First-principles data

Dicarbonyl(cyclopentadienyl)(ethyl)ruthenium adsorbed on a full inhibitor layer of bis(dimethylamino)dimethylsilane (bound by SiMe2(NMe2)2 + H* → SiC4H12N* + C2H7N; 2.1 per nm²) on amorphous SiO2 with 4.1×10¹⁴ OH/cm² (1.45 nm² supercell) was studied in transition-state theory on r²SCAN+rVV10 (remark: not checked against measurements; one patch of a glass that a learned potential made; the slab has a lower form; with estimated vibrations), where its Arrhenius activation energy of molecular desorption (250 °C) equals 0.67 eV, its log10 of the prefactor of molecular desorption in s⁻¹ (250 °C) equals 17.9, its log10 of the rate constant of molecular desorption in s⁻¹ (150 °C) equals 10.0, its log10 of the rate constant of molecular desorption in s⁻¹ (250 °C) equals 11.5 and its log10 of the rate constant of molecular desorption in s⁻¹ (350 °C) equals 12.5.

Within transition-state theory on optB88-vdW//r²SCAN+rVV10, iodoethane adsorbed on bare TiN(100) (1.16 nm² cell) (remark: not checked against measurements) is found to have a Arrhenius activation energy of molecular desorption (250 °C) of 0.61 eV, a log10 of the rate constant of molecular desorption in s⁻¹ (150 °C) of 8.9, a log10 of the rate constant of molecular desorption in s⁻¹ (250 °C) of 10.3, a log10 of the rate constant of molecular desorption in s⁻¹ (350 °C) of 11.2 and a log10 of the rate constant of molecular desorption in s⁻¹ (450 °C) of 11.9.

MoCl5 adsorbed on a full inhibitor layer of imidazole (bound by imidazole → C3H3N2* + ½ H2; 6.1 per nm²), less one molecule per cell, on clean (110) surface of tungsten (1.48 nm² supercell) was studied in transition-state theory on optB88-vdW//r²SCAN+rVV10 (remark: not checked against measurements; each molecule is taken to wait as the bound ion; the adsorbed precursor is ionized, so this holds only at about one per cell; the inhibitors move aside, over an unknown barrier; with estimated vibrations), where its Arrhenius activation energy of molecular desorption (400 °C) equals 3.47 eV, its log10 of the rate constant of molecular desorption in s⁻¹ (250 °C) equals -16.6, its log10 of the rate constant of molecular desorption in s⁻¹ (400 °C) equals -9.1 and its log10 of the rate constant of molecular desorption in s⁻¹ (550 °C) equals -4.4.

Within transition-state theory on rev-vdW-DF2//r²SCAN+rVV10, tetrakis(dimethylamido)hafnium adsorbed on a full inhibitor layer of 1-hexene (bound by BuCHCH2 → C6H11* + ½ H2; 4.4 per nm²), less one molecule per cell, on clean (0001) surface of ruthenium (1.57 nm² supercell) (remark: not checked against measurements; with estimated vibrations) is found to have a Arrhenius activation energy of molecular desorption (250 °C) of 0.75 eV, a log10 of the rate constant of molecular desorption in s⁻¹ (150 °C) of 10.1, a log10 of the rate constant of molecular desorption in s⁻¹ (250 °C) of 11.9 and a log10 of the rate constant of molecular desorption in s⁻¹ (350 °C) of 13.0.

Tetrakis(dimethylamido)hafnium adsorbed on amorphous HfO2 with a surface F density of 6.7 nm⁻² (1.19 nm² supercell) was studied in transition-state theory on optB88-vdW//r²SCAN+rVV10 (remark: not checked against measurements; one patch of a glass that a learned potential made; the slab has a lower form), where its Arrhenius activation energy of molecular desorption (250 °C) equals 2.57 eV, its log10 of the rate constant of molecular desorption in s⁻¹ (150 °C) equals -7.4, its log10 of the rate constant of molecular desorption in s⁻¹ (250 °C) equals -1.6, its log10 of the rate constant of molecular desorption in s⁻¹ (350 °C) equals 2.4 and its log10 of the rate constant of molecular desorption in s⁻¹ (450 °C) equals 5.2.